DFT results

At the BEEF-vdW level, Ga substituting for Ni in Nb3NiSe6 (P6322) (1 in 4) (remark: not the ground state; doubtful: it includes the strain energy of another functional's geometry) shows a substitutional energy of -0.5 eV.